formula & space group & system & measured & functional & remark & result \\
\hline
orthorhombic BiSbSe2I2 & Pmc21 & - & - & PBE+D3(BJ) & - & heat of formation -0.5 eV per atom \\
trigonal InAlN2 & P3m1 & Ga(Al) (site 1 of 3), site fraction 1/9 & - & PET-OMat-S+D3(BJ) (machine-learned potential) & - & energy of substitution 1.7 eV \\
trigonal Cs3As5O9 & P31m & - & - & HSE06@PBE & - & calculated maximum bandgap in the neighbourhood of the Fermi energy 4.321 eV; calculated E_LUMO − E_HOMO 4.321 eV \\
trigonal GaAl2B3N6 & P3m1 & Ge(B) (site 2 of 3), site fraction 1/12 & - & DFT-LDA & doubtful & net spin magnetisation per cell 0.440 μB; largest single-site spin moment (m_max) 0.168 μB \\
trigonal MoTaS2Se2 & P3m1 & neutral V(Se) (next to 3 Ta), 24-atom host supercell, chemical potentials taken from the elemental phases & - & WC & doubtful: it includes the strain energy of another functional's geometry & formation enthalpy 2.4 eV \\
tetragonal hafnium oxide & P42/nmc & - & HfO2 (phase not stated): band gap = 5.6 eV & HSE06@PBE & - & calculated maximum bandgap in the neighbourhood of the Fermi energy 6.474 eV; calculated E_LUMO − E_HOMO 6.474 eV \\
half-Heusler TiPtGe & - & Bi(Ge), site fraction 1/8 & - & MACE-MPA-0 (machine-learned potential) & - & energy of substitution 1.5 eV \\
LaSO & Cmce & (110) surface, 10.7 Å film & - & revTPSS & - & valence band maximum below the vacuum level 3.5 eV \\
HfZrVN3 & P3m1 & (11-20) surface, 9.5 Å film & - & PET-OMat-S (machine-learned potential) & - & specific surface energy 2.2 J/m^2 \\
monoclinic Sn2GeSiO8 & C2 & - & - & DFT (PBEsol) & - & incompressibility 9 GPa \\
orthorhombic Mn2NiPd3Ge3 & Amm2 & - & - & DFT (r2SCAN) & doubtful: it includes the strain energy of another functional's geometry & energy of mixing ΔE_mix (reference states: MnPdGe and NiPdGe, both in space group P-62m) 23.50 meV per atom \\
rhombohedral In2Ga2AlP5(11-20) & R3m & 6.0 Å thick film & - & DFT (r2SCAN) & - & conduction band minimum below the vacuum level 4.8 eV \\
orthorhombic SnGeO4 & Cmmm & neutral V(Sn), 24-atom host supercell, chemical potentials taken from the elemental phases & - & LAK & doubtful: it includes the strain energy of another functional's geometry & formation enthalpy 12.1 eV \\
Ga2PSb & P3m1 & (11-20) surface, 8.3 Å film & - & DFT (PBE) & - & calculated lowest direct bandgap 1.206 eV \\
hexagonal W2MoN3 & P-6m2 & neutral B(i), cell size N_atoms = 24 & - & DFT-LDA & - & largest displacement magnitude among host-lattice atoms 1.584 Å \\
HfZrS4 & P21/m & (010) surface, 5.6 Å film & - & DFT (PBEsol) & - & valence band maximum below the vacuum level 5.0 eV \\